First-principles data

Formula; Case; Theory; Remark; Result
Ru(0001), with a quarter layer of O in hcp hollows (2×2); "etch step *Ru + *OH + HBr(g) → *Ru-Br + H2O(g) (HBr turning OH into H2O; once the site has reacted with 1 HBr), 1.01 nm² cell"; RPBE//r²SCAN+rVV10; "not checked against measurements; other bonds change too; the reference surface relaxed to a lower form"; energy of the separated products relative to the separated reactants -1.13 eV
*COOH → *CO2 + *H over Mo(111); -; optB88-vdW//rev-vdW-DF2; not checked against measurements; ΔE of reaction with adsorbates at infinite separation -1.09 eV
decomposition of chemisorbed or physisorbed HCHO to surface-bound HCO and H on Al/Sc-terminated Al3Sc(111); -; optB88-vdW//rev-vdW-DF2; not checked against measurements; ΔE of reaction with adsorbates at infinite separation 0.37 eV
Si22C22O33H66 model of organosilicate glass (SiCOH) with a methyl-to-silicon ratio of 1; reaction Si-O + H2 → Si-H + H-O of one molecule with one Si-O bond, lowest found in a search over such bonds; PBE0-D3(BJ) on r²SCAN+rVV10 geometries; "the same calculation in r2SCAN+rVV10 missed its lab check on reaction energies; the glass is a bond-switching model"; overall reaction energy from the free gas molecule and guest-free glass to the product (negative if downhill) 0.71 eV
reaction Ni(cyclo[CCHCHCHCH])(Cp)* → Ni(Cp)* + cyclo[CCHCHCHCH]* on Al/Ni-terminated NiAl(110); -; RPBE//rev-vdW-DF2; this method puts whole depositions too far uphill; ΔE of reaction with adsorbates at infinite separation -0.23 eV
the reaction CH2C* → CHC* + H* on Al/Rh-terminated RhAl(110); -; r²SCAN+rVV10//rev-vdW-DF2; not checked against measurements; ΔE of reaction with adsorbates at infinite separation -0.22 eV
the reaction SiBr4* → SiBr3* + Br* on Si-terminated TaSi2(10-12); -; r²SCAN+rVV10//rev-vdW-DF2; not checked against measurements; ΔE of reaction with adsorbates at infinite separation -1.38 eV
W native oxide, modeled as a-WO3 with 4.1 OH/nm²; reaction O-H* + Mo(NtBu)2(NMe2)2 → O-Mo(NtBu)2(NMe2)* + HNMe2 (Mo(NtBu)2(NMe2)2 = bis(tert-butylimido)bis(dimethylamido)molybdenum), 1.46 nm² cell; optB88-vdW//r²SCAN+rVV10; "not checked against measurements; a structure isn't fully relaxed; one patch of a glass that a learned potential made; other bonds change too; the product isn't quite the equation's"; ΔEr for forming the adsorbed products from the non-interacting reactants -3.25 eV
Ge monolayer on Si(001)-(2×1), bare except at the reaction site; "reaction SiH2* → Si* + H2(g) (elimination from an adsorbed fragment; the group's H leaves with one of its own H atoms) bridging neighbouring atoms of two dimers in one row (Ge and Ge), 2.36 nm² cell"; HSE06-D3(BJ)//r²SCAN+rVV10; "not checked against measurements; the reference surface relaxed to a lower form"; "reaction energy to the separated products 1.10 eV; surface reaction energy excluding product desorption 1.07 eV; E_des of the gaseous product 0.03 eV"
amorphous Al2O3 surface with an OH density of 7.2 nm⁻²; reaction O-H* + SiMe(NMe2)3 → O-SiMe(NMe2)2* + HNMe2 (SiMe(NMe2)3 = tris(dimethylamino)(methyl)silane), 1.11 nm² cell; rev-vdW-DF2//r²SCAN+rVV10; "not checked against measurements; one patch of a glass that a learned potential made; the slab has a lower form"; reaction energy to the fully separated products, referenced to the separated reactants -0.99 eV
Si(100)-(2×1), with one H on each dimer atom; reaction Si-H* + Hacac → Si-acac* + H2 (Hacac = acetylacetone (enol)), 1.18 nm² cell; rev-vdW-DF2//r²SCAN+rVV10; not checked against measurements; "ΔEr for forming the adsorbed products from the non-interacting reactants -0.49 eV; reaction energy to the fully separated products, referenced to the separated reactants -0.42 eV; product desorption energy 0.08 eV"
B- and P-doped silica glass with B:P:Si = 3:2:14 (simulated as Si28B6P4O75); reaction P-O + H2O → P-OH + H-O of one molecule with one P-O bond, mean over 3 typical bonds; r²SCAN on r²SCAN+rVV10 geometries; "the same calculation in r2SCAN+rVV10 missed its lab check on reaction energies; the glass is a bond-switching model"; overall reaction energy from the free gas molecule and guest-free glass to the product (negative if downhill) -0.31 eV
Ti(0001) with a terrace Br coverage of 3.4 nm⁻²; etch step *TiBr + *Br → TiBr2(g) (the Ti is an adatom, and takes Br from the terrace), 1.19 nm² cell; RPBE//r²SCAN+rVV10; "not checked against measurements; its electronic state is in doubt; r2SCAN+rVV10's magnetism here may be an artefact; the open-shell product is less sure"; "reaction energy to the separated products 3.61 eV; desorption energy (E_des) of the gas-phase product 3.69 eV"
the reaction SiH2OCH(CH2N(CH3)2)(CH3)* → SiHOCH(CH2N(CH3)2)(CH3)* + H* on Si-terminated NiSi2(111); -; r²SCAN+rVV10//rev-vdW-DF2; not checked against measurements; ΔE of reaction with adsorbates at infinite separation 0.20 eV
dissociation step *Ni(CH2CHCH2)2 → *Ni(CH2CHCH2) + *CH2CHCH2 on the (111) facet of NiSi terminated by both Ni and Si; -; rev-vdW-DF2; this method puts whole depositions too far uphill; ΔE of reaction with adsorbates at infinite separation -1.67 eV
splitting of chemisorbed SiH2Cl into adsorbed SiHCl and a hydrogen adatom on Si-terminated NbSi2(10-12); -; r²SCAN+rVV10//rev-vdW-DF2; not checked against measurements; ΔE of reaction with adsorbates at infinite separation -0.41 eV
(0001) surface of β-Si3N4 covered by 6.0 NH2 and 6.0 NH per nm²; reaction N-H* + SiMe3(NEt2) → N-SiMe3* + HNEt2 (first ligand exchange), 1.50 nm² cell; rev-vdW-DF2//r²SCAN+rVV10; "not checked against measurements; the by-product is still bonded"; reaction energy excluding product desorption (separated reactants to adsorbed products) 1.16 eV
SiCl* + * → Cl* + Si* on Ir(111), with * a surface site; -; RPBE//rev-vdW-DF2; not checked against measurements; ΔE of reaction with adsorbates at infinite separation 0.94 eV
the reaction CH3CH* → CH3C* + H* on Al-terminated γ-TiAl(110); -; RPBE//rev-vdW-DF2; not checked against measurements; ΔE of reaction with adsorbates at infinite separation -0.31 eV
a-SiBCN containing 8 at.% H (Si28B24N54C8H10 cell); reaction Si-N + H2 → Si-H + H-N of one molecule with one Si-N bond, lowest found in a search over such bonds; r²SCAN+rVV10; "this method missed its lab check on reaction energies; the glass is a bond-switching model; this glass's gap and easiest reactions may be those of defects"; overall reaction energy from the free gas molecule and guest-free glass to the product (negative if downhill) -1.77 eV
the reaction CH3OH* → CH2OH* + H* on Si-terminated CoSi2(111); -; RPBE//rev-vdW-DF2; not checked against measurements; ΔE of reaction with adsorbates at infinite separation 0.22 eV
OH-terminated 4H-SiC(0001) (one OH per surface Si atom); reaction O-H* + MoOCl4 → O-MoCl4(OH)*, 0.98 nm² cell; optB88-vdW//r²SCAN+rVV10; "not checked against measurements; on the hexagonally stacked one of this polytype's two terraces"; ΔEr for forming the adsorbed products from the non-interacting reactants 0.55 eV
the reaction Ru(CH3C(O)CC(CH3)O)* → Ru* + CH3C(O)CC(CH3)O* on Ru/Si-terminated CsCl-type RuSi(110); -; r²SCAN+rVV10//rev-vdW-DF2; this method puts whole depositions too far uphill; ΔE of reaction with adsorbates at infinite separation 0.51 eV
organosilicate glass (SiCOH) in porous form (methyl:Si = 2:3, cell formula Si27C18O45H54); reaction Si-CH3 + H2O → Si-OH + CH4 of one molecule with one Si-CH3 bond, at one 1.84 Å bond picked as typical, with the attacked Si bonded to 3 O and 1 C, and the leaving C to 3 H and 1 Si at angles of 111°, 111° and 111° to the bond; r²SCAN on r²SCAN+rVV10 geometries; "the same calculation in r2SCAN+rVV10 missed its lab check on reaction energies; the glass is a bond-switching model"; reaction energy (relative to the gas-phase molecule and pristine glass, by-product in the gas phase, negative if exothermic) -1.20 eV